Relaxed structures from a DFT study of these cases:
- dicobalt hexacarbonyl tert-butylacetylene adsorbed on a full inhibitor layer of butanethiol (bound by BuSH → C4H9S* + ½ H2; 5.7 per nm²) on bare Ru(0001)
- the reaction CCTBA → Co2(CO)5(C6H10)* + CO* (CCTBA = dicobalt hexacarbonyl tert-butylacetylene) at a full inhibitor layer of butanethiol (bound by BuSH → C4H9S* + ½ H2; 5.7 per nm²) on bare Ru(0001)
- the reaction CCTBA → C12H9Co2O6* + H* (by C-H scission; CCTBA = dicobalt hexacarbonyl tert-butylacetylene) at a full inhibitor layer of butanethiol (bound by BuSH → C4H9S* + ½ H2; 5.7 per nm²) on bare Ru(0001)
- the reaction [C4H9S]* + CCTBA → [C4H9S]Co2(CO)5(C6H10)* + CO (CCTBA = dicobalt hexacarbonyl tert-butylacetylene) at a full inhibitor layer of butanethiol (bound by BuSH → C4H9S* + ½ H2; 5.7 per nm²) on bare Ru(0001)
- dicobalt hexacarbonyl tert-butylacetylene adsorbed on a full inhibitor layer of butanethiol (bound by BuSH → C4H9S* + ½ H2; 5.7 per nm²), less one molecule per cell, on bare Ru(0001)
- the reaction CCTBA → Co2(CO)5(C6H10)* + CO* (CCTBA = dicobalt hexacarbonyl tert-butylacetylene) at a full inhibitor layer of butanethiol (bound by BuSH → C4H9S* + ½ H2; 5.7 per nm²), less one molecule per cell, on bare Ru(0001)
- the reaction CCTBA → C12H9Co2O6* + H* (by C-H scission; CCTBA = dicobalt hexacarbonyl tert-butylacetylene) at a full inhibitor layer of butanethiol (bound by BuSH → C4H9S* + ½ H2; 5.7 per nm²), less one molecule per cell, on bare Ru(0001)
- the reaction [C4H9S]* + CCTBA → [C4H9S]Co2(CO)5(C6H10)* + CO (CCTBA = dicobalt hexacarbonyl tert-butylacetylene) at a full inhibitor layer of butanethiol (bound by BuSH → C4H9S* + ½ H2; 5.7 per nm²), less one molecule per cell, on bare Ru(0001)

They can include metastable forms and reference structures, such as a clean host or a free molecule. Learned potentials proposed many of the starting structures, and made any amorphous part.

A slab (C44Co2H82O6Ru100S8), relaxed in r2SCAN+rVV10 with the first 50 atoms held:
242
Lattice="13.485 0 0 -6.7425 11.6784 0 0 0 32.5" pbc="T T F"
Ru 0 1.557 6
Ru 2.697 1.557 6
Ru 5.394 1.557 6
Ru 8.091 1.557 6
Ru 10.788 1.557 6
Ru -1.349 3.893 6
Ru 1.348 3.893 6
Ru 4.045 3.893 6
Ru 6.742 3.893 6
Ru 9.439 3.893 6
Ru -2.697 6.229 6
Ru 0 6.229 6
Ru 2.697 6.229 6
Ru 5.394 6.229 6
Ru 8.091 6.229 6
Ru -4.046 8.564 6
Ru -1.349 8.564 6
Ru 1.348 8.564 6
Ru 4.045 8.564 6
Ru 6.742 8.564 6
Ru -5.394 10.9 6
Ru -2.697 10.9 6
Ru 0 10.9 6
Ru 2.697 10.9 6
Ru 5.394 10.9 6
Ru 1.348 0.779 8.126
Ru 4.045 0.779 8.126
Ru 6.742 0.779 8.126
Ru 9.439 0.779 8.126
Ru 12.136 0.779 8.126
Ru 0 3.114 8.126
Ru 2.697 3.114 8.126
Ru 5.394 3.114 8.126
Ru 8.091 3.114 8.126
Ru 10.788 3.114 8.126
Ru -1.349 5.45 8.126
Ru 1.348 5.45 8.126
Ru 4.045 5.45 8.126
Ru 6.742 5.45 8.126
Ru 9.439 5.45 8.126
Ru -2.697 7.786 8.126
Ru 0 7.786 8.126
Ru 2.697 7.786 8.126
Ru 5.394 7.786 8.126
Ru 8.091 7.786 8.126
Ru -4.046 10.121 8.126
Ru -1.349 10.121 8.126
Ru 1.348 10.121 8.126
Ru 4.045 10.121 8.126
Ru 6.742 10.121 8.126
Ru 5.388 1.559 10.24
Ru 8.092 1.553 10.244
Ru 10.789 1.559 10.234
Ru -1.357 3.891 10.25
Ru 6.738 3.898 10.248
Ru -2.702 6.239 10.236
Ru -0.007 6.224 10.235
Ru 5.401 6.237 10.245
Ru -4.046 8.568 10.236
Ru 4.053 8.564 10.233
Ru -2.701 10.905 10.233
Ru 0.004 10.906 10.248
Ru 2.704 10.904 10.235
Ru 0.006 1.547 10.259
Ru 2.683 1.563 10.261
Ru 1.357 3.884 10.254
Ru 4.043 3.888 10.254
Ru 9.447 3.896 10.256
Ru 2.696 6.23 10.26
Ru 8.095 6.23 10.252
Ru -1.355 8.557 10.256
Ru 1.355 8.556 10.252
Ru 6.745 8.566 10.259
Ru -5.388 10.909 10.252
Ru 5.396 10.903 10.262
Ru 1.35 0.777 12.305
Ru 4.026 0.764 12.314
Ru 6.78 0.778 12.317
Ru 9.453 0.766 12.304
Ru 0.008 3.122 12.324
Ru 5.403 3.097 12.318
Ru 10.786 3.098 12.327
Ru 8.088 3.158 12.31
Ru -1.339 5.443 12.304
Ru 4.047 5.422 12.308
Ru 9.426 5.422 12.325
Ru 1.331 5.475 12.3
Ru 6.746 5.467 12.279
Ru -2.694 7.764 12.329
Ru 0.002 7.8 12.322
Ru 2.702 7.77 12.325
Ru 5.43 7.769 12.337
Ru 8.071 7.79 12.332
Ru -4.04 10.138 12.309
Ru -1.341 10.115 12.304
Ru 1.345 10.132 12.317
Ru 4.048 10.119 12.315
Ru 6.761 10.16 12.287
Ru 12.179 0.747 12.353
Ru 2.691 3.143 12.366
S 5.362 1.492 14.035
S 4.061 8.563 14.012
S 0.007 9.329 14.048
S 10.731 1.531 14.081
S -0.164 4.603 14.111
S -4.089 8.619 14.059
S 3.601 4.324 14.302
S 8.603 4.377 14.28
H 6.949 6.161 14.688
H -4.326 11.37 14.929
H -5.903 10.654 15.058
H 6.359 4.554 15.169
C 7.223 5.222 15.192
H 2.037 6.016 15.163
H -2.084 3.922 15.308
H 8.727 1.427 15.361
H 5.123 10.707 15.498
C 9.758 1.189 15.637
H 3.659 1.79 15.649
C -1.183 4.439 15.633
C 2.811 5.38 15.599
H -2.174 6.334 15.589
C -4.952 10.761 15.595
C 4.665 1.374 15.742
C -4.31 9.4 15.742
H 9.842 0.107 15.761
C 4.038 8.897 15.822
H 4.583 0.301 15.942
H 1.381 1.735 15.873
H 3.641 6.011 15.926
C 0.051 9.094 15.871
H 0.787 8.304 16.046
H 3.038 9.296 16.012
H -0.938 8.712 16.137
H 6.098 9.398 16.137
H -0.156 0.959 16.173
H -3.306 9.457 16.173
C 5.119 9.883 16.22
H -0.238 11.186 16.18
H -0.621 3.794 16.315
H 1.481 3.891 16.324
C -1.497 5.782 16.255
H -0.581 6.376 16.331
H 4.134 7.935 16.326
H -4.911 8.704 16.336
H 1.414 10.667 16.381
C 0.83 1.145 16.611
H 5.475 3.173 16.551
C 7.685 5.499 16.611
H 8.576 6.139 16.586
C 0.378 10.385 16.596
H 6.527 1.779 16.734
H 10.136 3.027 16.651
C 2.283 4.514 16.725
C 5.482 2.103 16.784
C 10.209 1.957 16.86
C -5.188 11.514 16.897
H 6.31 7.105 17.014
H 11.259 1.743 17.088
H 3.07 3.824 17.052
H 7.996 4.553 17.076
H 2.513 0.034 17.392
H 5.706 5.518 17.449
H 0.702 1.75 17.512
C 6.604 6.149 17.465
H 10.448 5.033 17.55
C -2.116 5.616 17.639
H 1.081 6.076 17.596
C 4.906 10.421 17.634
H -5.768 10.897 17.594
H -3.104 7.542 17.694
H 3.868 10.756 17.725
H 8.293 1.863 17.816
H 5.519 11.314 17.772
C 1.782 5.305 17.934
C 9.334 1.641 18.072
H 3.479 6.651 18.14
C 0.163 10.288 18.105
C 4.932 1.882 18.193
H 3.868 2.144 18.208
H 9.368 0.569 18.29
H -1.44 5.027 18.27
C -2.418 6.949 18.303
H -0.888 10.051 18.306
H 4.987 0.817 18.443
H -1.509 7.54 18.441
H 0.866 8.251 18.43
H 0.339 11.275 18.545
H 1.212 4.632 18.581
H 4.623 8.507 18.639
H 2.116 9.48 18.605
C 2.902 5.945 18.743
H 6.269 9.132 18.717
C 5.214 9.42 18.737
C 1.059 9.265 18.789
C 7.063 6.366 18.901
H 7.893 7.078 18.941
H 5.631 3.772 18.986
H 9.63 3.505 19.142
H 3.593 5.183 19.115
C 5.68 2.708 19.231
O -3.383 9.774 19.179
H 6.735 2.428 19.275
C 9.739 2.43 19.309
H 7.416 5.429 19.34
H -2.879 6.818 19.285
H 6.262 6.751 19.533
H 10.783 2.24 19.569
H 2.514 6.493 19.604
H 5.002 9.84 19.722
O -0.383 0.858 19.87
H 0.902 9.266 19.869
C -4.098 10.166 19.984
H 9.124 2.162 20.171
H 5.263 2.579 20.231
O 2.262 2.895 20.35
C 0.392 0.187 20.384
C 2.649 2.06 21.032
O -1.03 11.3 21.02
Co -5.192 10.813 21.22
C 4.734 0.076 21.403
C 7.334 9.383 21.563
O 6.731 8.438 21.799
Co 3.235 0.756 22.08
H -0.339 1.956 22.366
C -4.201 10.809 22.913
C 1.598 0.073 22.963
H 5.625 11.283 22.983
H 0.918 2.741 23.332
C 3.923 1.7 23.387
C 0.089 2.031 23.367
H -3.745 10.02 23.49
C 0.563 0.669 23.872
H -0.677 2.432 24.034
C 6.111 11.385 23.954
O 4.402 2.339 24.208
H 6.427 10.394 24.287
H 12.122 0.092 24.667
C 1.177 0.823 25.272
H 2.022 1.512 25.259
H -5.221 11.54 25.655
H 0.429 1.222 25.961

A slab (C44Co2H82O6Ru100S8), relaxed in r2SCAN+rVV10 with the first 50 atoms held:
242
Lattice="13.485 0 0 -6.7425 11.6784 0 0 0 32.5" pbc="T T F"
Ru 0 1.557 6
Ru 2.697 1.557 6
Ru 5.394 1.557 6
Ru 8.091 1.557 6
Ru 10.788 1.557 6
Ru -1.349 3.893 6
Ru 1.348 3.893 6
Ru 4.045 3.893 6
Ru 6.742 3.893 6
Ru 9.439 3.893 6
Ru -2.697 6.229 6
Ru 0 6.229 6
Ru 2.697 6.229 6
Ru 5.394 6.229 6
Ru 8.091 6.229 6
Ru -4.046 8.564 6
Ru -1.349 8.564 6
Ru 1.348 8.564 6
Ru 4.045 8.564 6
Ru 6.742 8.564 6
Ru -5.394 10.9 6
Ru -2.697 10.9 6
Ru 0 10.9 6
Ru 2.697 10.9 6
Ru 5.394 10.9 6
Ru 1.348 0.779 8.126
Ru 4.045 0.779 8.126
Ru 6.742 0.779 8.126
Ru 9.439 0.779 8.126
Ru 12.136 0.779 8.126
Ru 0 3.114 8.126
Ru 2.697 3.114 8.126
Ru 5.394 3.114 8.126
Ru 8.091 3.114 8.126
Ru 10.788 3.114 8.126
Ru -1.349 5.45 8.126
Ru 1.348 5.45 8.126
Ru 4.045 5.45 8.126
Ru 6.742 5.45 8.126
Ru 9.439 5.45 8.126
Ru -2.697 7.786 8.126
Ru 0 7.786 8.126
Ru 2.697 7.786 8.126
Ru 5.394 7.786 8.126
Ru 8.091 7.786 8.126
Ru -4.046 10.121 8.126
Ru -1.349 10.121 8.126
Ru 1.348 10.121 8.126
Ru 4.045 10.121 8.126
Ru 6.742 10.121 8.126
Ru 5.388 1.553 10.232
Ru 8.088 1.552 10.225
Ru 10.794 1.557 10.235
Ru 4.038 3.891 10.249
Ru 6.735 3.903 10.238
Ru 9.449 3.888 10.243
Ru -2.697 6.238 10.239
Ru -0.005 6.223 10.227
Ru 5.399 6.242 10.225
Ru 8.081 6.235 10.237
Ru -4.044 8.571 10.232
Ru -1.34 8.558 10.24
Ru 1.353 8.555 10.244
Ru 4.05 8.564 10.225
Ru 6.741 8.57 10.238
Ru 0.002 10.906 10.244
Ru 2.702 10.899 10.232
Ru 0.025 1.546 10.287
Ru 2.676 1.543 10.293
Ru -1.351 3.893 10.257
Ru 1.351 3.876 10.25
Ru 2.695 6.232 10.254
Ru -5.382 10.919 10.288
Ru -2.706 10.901 10.272
Ru 5.404 10.902 10.258
Ru 12.14 0.749 12.328
Ru 6.776 0.78 12.309
Ru 9.441 0.773 12.269
Ru 5.397 3.106 12.295
Ru 10.776 3.105 12.321
Ru -0.02 3.159 12.338
Ru 2.683 3.168 12.343
Ru 8.088 3.158 12.286
Ru 4.052 5.423 12.297
Ru 6.761 5.448 12.317
Ru 9.461 5.433 12.287
Ru -1.342 5.45 12.307
Ru 1.346 5.475 12.272
Ru -2.673 7.759 12.304
Ru 0.021 7.81 12.311
Ru 2.699 7.759 12.315
Ru 5.435 7.772 12.307
Ru 8.078 7.792 12.294
Ru -1.314 10.094 12.313
Ru 1.358 10.127 12.305
Ru 4.05 10.12 12.304
Ru 6.738 10.147 12.299
Ru 4.067 0.776 12.362
Ru -4.038 10.105 12.365
Ru 1.272 0.829 12.577
H 2.717 0.029 13.361
S 5.44 1.568 14.024
S -4.04 8.395 14.022
S 4.084 8.523 13.989
S 10.699 1.481 14.074
S 7.993 4.632 14.122
S 0.067 9.305 14.095
S -0.425 4.579 14.228
S 3.511 4.35 14.286
H 6.802 10.342 14.632
C 0.938 1.27 14.835
H 0.015 1.848 14.871
H 8.579 0.913 15.055
H 1.767 1.952 15.052
H 1.534 5.524 15.106
H -4.309 10.578 15.193
H -2.585 4.672 15.31
H 3.025 6.434 15.298
C 9.601 0.844 15.44
C 2.575 5.453 15.418
H 6.32 7.589 15.446
H 5.553 11.296 15.447
H 6.142 4.127 15.515
H 3.104 11.463 15.549
C -1.615 4.269 15.614
H 8.659 6.874 15.61
H 0.258 7.487 15.627
C 6.531 10.833 15.583
H -1.814 11.013 15.636
H 7.441 2.924 15.687
H -1.701 3.185 15.697
C 7.214 3.99 15.68
C -4.489 7.905 15.732
C 5.056 1.448 15.822
C 4.377 8.389 15.797
C 0.011 8.537 15.792
C 0.864 0.172 15.929
H 3.994 1.692 15.883
H 8.141 8.532 15.981
H 5.185 6.41 16.057
H -1.044 8.607 16.053
H 4.583 9.407 16.104
C -4.557 11.137 16.09
C 5.508 7.452 16.168
H 3.431 8.088 16.239
H -0.269 11.592 16.197
C 5.397 0.057 16.312
H 2.959 0.195 16.251
H 5.608 2.228 16.342
H 6.479 10.066 16.352
H 9.701 2.701 16.482
H -2.626 7.273 16.58
C 9.78 1.635 16.711
H 1.921 8.857 16.727
H -2.917 9.008 16.682
C 2.678 4.94 16.833
H 7.641 5.762 16.78
H -0.921 5.944 16.778
C -3.395 8.028 16.769
H 0.885 10.249 16.784
H 2.151 3.98 16.9
C 7.693 4.686 16.935
C -1.1 4.871 16.906
C 0.885 9.161 16.867
H -4.581 10.472 16.957
H 10.786 1.479 17.114
H -0.124 4.43 17.135
H 8.746 4.451 17.119
H 3.724 4.731 17.081
C 0.513 0.767 17.303
H 7.751 1.605 17.369
H 1.061 6.137 17.516
C 5.997 7.726 17.59
C 8.72 1.251 17.731
H 2.616 6.884 17.722
H 6.297 8.774 17.664
C -1.792 11.459 17.749
H 8.641 0.164 17.766
H -0.694 2.628 17.792
C 2.087 5.934 17.817
H 6.908 7.158 17.766
H 3.95 0.181 17.879
C -0.116 1.736 17.941
H -1.915 10.381 17.863
O 3.811 10.513 17.947
H 10.972 3.657 17.996
H 5.814 4.616 17.969
H -2.896 5.356 17.984
C -2.064 4.651 18.075
C 6.85 4.317 18.154
H 9.006 6.897 18.235
C -3.972 7.864 18.173
H 6.824 3.231 18.263
H 0.196 7.683 18.282
H -4.752 8.617 18.321
C 0.395 8.757 18.261
C 4.766 11.061 18.273
H -0.568 9.23 18.441
C 2.935 2.268 18.541
O 3.955 2.79 18.486
H 4.67 6.378 18.634
H 4.118 8.052 18.623
C 5 7.415 18.691
H 5.972 1.378 18.81
H 0.084 11.516 18.827
C 5.842 0.297 18.863
Co 12.933 0.101 18.964
Co 1.504 1.374 19.004
C 8.997 1.782 19.125
H 9.192 2.855 19.112
H -2.123 7.275 19.133
C 2.109 5.472 19.263
C -2.95 7.965 19.293
H 2.283 8.557 19.321
H 1.508 4.571 19.378
C -1.407 4.779 19.442
H -2.538 8.97 19.367
C 1.345 9.109 19.397
H 1.596 10.171 19.404
C 7.341 4.937 19.458
H -0.833 5.703 19.535
H 7.233 6.022 19.462
H 9.875 1.299 19.551
H -0.714 3.954 19.613
H 8.397 4.715 19.632
H 3.121 5.238 19.601
C 2.412 0.031 19.705
H 5.439 7.57 19.677
C 6.826 10.275 19.652
H 5.408 0.066 19.838
H 8.16 1.605 19.804
H 1.699 6.229 19.935
H -2.146 4.761 20.245
O 7.162 9.334 20.214
H 6.778 4.549 20.309
H -3.407 7.731 20.257
O -3.744 10.915 20.285
C 12.207 0.882 20.391
H 0.895 8.868 20.363
C 1.191 2.336 20.471
O 11.751 1.373 21.318
O 1.054 2.913 21.448

A slab (C44Co2H82O6Ru100S8), relaxed in r2SCAN+rVV10 with the first 50 atoms held:
242
Lattice="13.485 0 0 -6.7425 11.6784 0 0 0 32.5" pbc="T T F"
Ru 0 1.557 6
Ru 2.697 1.557 6
Ru 5.394 1.557 6
Ru 8.091 1.557 6
Ru 10.788 1.557 6
Ru -1.349 3.893 6
Ru 1.348 3.893 6
Ru 4.045 3.893 6
Ru 6.742 3.893 6
Ru 9.439 3.893 6
Ru -2.697 6.229 6
Ru 0 6.229 6
Ru 2.697 6.229 6
Ru 5.394 6.229 6
Ru 8.091 6.229 6
Ru -4.046 8.564 6
Ru -1.349 8.564 6
Ru 1.348 8.564 6
Ru 4.045 8.564 6
Ru 6.742 8.564 6
Ru -5.394 10.9 6
Ru -2.697 10.9 6
Ru 0 10.9 6
Ru 2.697 10.9 6
Ru 5.394 10.9 6
Ru 1.348 0.779 8.126
Ru 4.045 0.779 8.126
Ru 6.742 0.779 8.126
Ru 9.439 0.779 8.126
Ru 12.136 0.779 8.126
Ru 0 3.114 8.126
Ru 2.697 3.114 8.126
Ru 5.394 3.114 8.126
Ru 8.091 3.114 8.126
Ru 10.788 3.114 8.126
Ru -1.349 5.45 8.126
Ru 1.348 5.45 8.126
Ru 4.045 5.45 8.126
Ru 6.742 5.45 8.126
Ru 9.439 5.45 8.126
Ru -2.697 7.786 8.126
Ru 0 7.786 8.126
Ru 2.697 7.786 8.126
Ru 5.394 7.786 8.126
Ru 8.091 7.786 8.126
Ru -4.046 10.121 8.126
Ru -1.349 10.121 8.126
Ru 1.348 10.121 8.126
Ru 4.045 10.121 8.126
Ru 6.742 10.121 8.126
Ru 5.387 1.553 10.231
Ru 8.089 1.553 10.226
Ru 10.794 1.557 10.236
Ru 4.038 3.891 10.248
Ru 6.735 3.905 10.239
Ru 9.451 3.887 10.242
Ru -2.696 6.238 10.241
Ru -0.005 6.222 10.228
Ru 5.4 6.243 10.226
Ru 8.08 6.236 10.237
Ru -4.043 8.571 10.232
Ru -1.34 8.557 10.239
Ru 1.354 8.554 10.243
Ru 4.053 8.565 10.224
Ru 6.741 8.569 10.241
Ru 0.001 10.907 10.241
Ru 2.703 10.9 10.232
Ru 0.025 1.549 10.289
Ru 2.677 1.543 10.294
Ru -1.35 3.895 10.258
Ru 1.353 3.873 10.251
Ru 2.694 6.232 10.251
Ru -5.381 10.92 10.288
Ru -2.707 10.901 10.269
Ru 5.406 10.902 10.257
Ru 12.14 0.748 12.33
Ru 6.774 0.78 12.309
Ru 9.441 0.775 12.27
Ru 5.395 3.106 12.296
Ru 10.778 3.104 12.322
Ru -0.021 3.161 12.343
Ru 2.684 3.168 12.344
Ru 8.089 3.16 12.287
Ru 4.052 5.423 12.295
Ru 6.762 5.45 12.319
Ru 9.46 5.433 12.285
Ru -1.342 5.451 12.312
Ru 1.348 5.474 12.27
Ru -2.672 7.76 12.307
Ru 0.024 7.804 12.311
Ru 2.701 7.759 12.312
Ru 5.436 7.771 12.311
Ru 8.081 7.793 12.296
Ru -1.31 10.093 12.309
Ru 1.359 10.134 12.301
Ru 4.051 10.12 12.302
Ru 6.74 10.149 12.3
Ru 4.069 0.773 12.364
Ru -4.039 10.106 12.367
Ru 1.27 0.83 12.579
H 2.717 0.033 13.362
S 5.443 1.566 14.027
S -4.039 8.398 14.03
S 4.082 8.528 13.989
S 10.697 1.481 14.078
S 7.994 4.636 14.123
S 0.041 9.301 14.078
S -0.439 4.577 14.242
S 3.497 4.366 14.286
H 6.8 10.329 14.643
C 0.921 1.276 14.83
H -0.005 1.848 14.859
H 8.563 0.906 15.032
H 1.746 1.962 15.051
H 1.528 5.609 15.063
H -4.319 10.587 15.204
H -2.612 4.642 15.304
H 3.05 6.453 15.306
C 9.579 0.838 15.429
C 2.557 5.49 15.398
H 5.544 11.29 15.441
H 6.129 4.138 15.501
H 6.29 7.554 15.469
H 3.085 11.457 15.54
C -1.639 4.256 15.618
H 8.639 6.874 15.611
C 6.525 10.832 15.586
H 7.422 2.93 15.68
H -1.709 3.17 15.705
C 7.2 3.997 15.674
H -0.219 7.564 15.681
C -4.517 7.906 15.736
H -1.859 11.025 15.657
C 5.066 1.452 15.827
C 4.37 8.415 15.798
C -0.195 8.649 15.799
C 0.849 0.182 15.927
H 4.008 1.715 15.89
H 8.104 8.53 15.965
H 5.118 6.412 16.079
H -1.191 8.993 16.064
H 4.616 9.429 16.085
C -4.57 11.155 16.095
H 2.942 0.221 16.245
C 5.468 7.445 16.185
H 3.414 8.164 16.249
H -0.295 11.556 16.23
C 5.374 0.057 16.33
H 5.632 2.224 16.344
H 6.475 10.077 16.368
H 9.666 2.695 16.469
H -2.653 7.308 16.617
H 1.768 8.579 16.647
C 9.744 1.629 16.701
H -2.991 9.032 16.723
H 1.03 10.156 16.744
C 2.608 4.958 16.808
H 7.64 5.761 16.785
H -0.979 5.943 16.785
C -3.446 8.041 16.795
C 0.824 9.087 16.833
H 2.054 4.012 16.855
C 7.671 4.683 16.937
C -1.149 4.87 16.915
H -4.591 10.501 16.97
H 10.747 1.476 17.113
H 8.715 4.429 17.138
H 3.642 4.72 17.076
H -0.174 4.44 17.165
C 0.487 0.776 17.298
H 7.712 1.613 17.355
H 1.022 6.217 17.458
C 5.956 7.712 17.608
H 8.587 0.161 17.745
C 8.677 1.248 17.716
H 2.606 6.885 17.723
H 6.276 8.755 17.681
H -0.743 2.625 17.777
C 2.029 5.963 17.789
H 6.855 7.127 17.786
C -1.838 11.496 17.768
H 3.917 0.255 17.88
C -0.159 1.739 17.931
H 5.774 4.65 17.94
H -2.003 10.425 17.902
O 3.781 10.52 17.921
H 10.901 3.659 17.981
H -2.96 5.36 17.964
C 6.8 4.326 18.141
C -2.134 4.652 18.069
H 6.748 3.239 18.24
C -4.04 7.868 18.191
C 0.323 8.768 18.244
H 8.953 6.893 18.25
H 0.044 7.711 18.3
H -4.832 8.611 18.325
C 4.736 11.065 18.253
H -0.601 9.317 18.416
C 2.882 2.296 18.528
O 3.899 2.822 18.461
H 4.086 8.077 18.644
H 4.603 6.391 18.658
C 4.954 7.422 18.711
H 5.957 1.403 18.811
Co 12.901 0.104 18.947
C 5.8 0.326 18.881
H 0.031 11.521 18.862
Co 1.46 1.397 18.998
C 8.958 1.77 19.114
H 9.176 2.838 19.103
C 1.991 5.48 19.227
H -2.217 7.28 19.2
H 1.376 4.585 19.307
C -3.034 7.99 19.322
H 2.213 8.492 19.283
H 1.606 10.14 19.34
C -1.501 4.776 19.448
H -2.604 8.99 19.368
C 1.305 9.091 19.36
H 9.823 1.266 19.542
C 7.281 4.92 19.46
H -0.919 5.694 19.548
H 7.211 6.008 19.47
H -0.822 3.943 19.636
H 2.988 5.229 19.596
C 2.371 0.065 19.715
H 8.323 4.66 19.66
H 5.4 7.569 19.696
C 6.792 10.284 19.65
H 8.115 1.609 19.789
H 5.351 0.124 19.855
H 1.568 6.233 19.896
H -2.257 4.77 20.236
O 7.124 9.357 20.237
H 6.682 4.547 20.293
H -3.51 7.799 20.286
H 0.857 8.891 20.335
O -3.792 10.96 20.317
C 12.168 0.88 20.371
C 1.138 2.367 20.456
O 11.716 1.371 21.299
O 1.006 2.945 21.433
